First-principles data

At the HSE03 level, La3YO4I4 (I4mm) (remark: doubtful: it includes the strain energy of another functional's geometry) shows a ΔE_mix vs. P4/nmm LaOI and P4/nmm YOI of 9.106 meV per atom. According to LDA, a neutral vacancy on the Mg sublattice (site 2 of 3) in LiMg7 (P-6m2) (in-plane strain: +0.5% biaxial, plane: (0001), cell size: 48 atoms, μ_Li at the Li-rich limit) (remark: doubtful: it includes the strain energy of another functional's geometry) has an E_f of 0.94 eV. According to r²SCAN, the (11-20) surface of Rb2PdC2 (P-3m1) (10.7 Å film) has a CBM depth below vacuum of 0.95 eV. According to LDA, a neutral B vacancy in alpha-MoB2 (P6/mmm) (24-atom cell) has a density of states within about 0.4 eV of the Fermi energy of 0.464 states/eV per atom.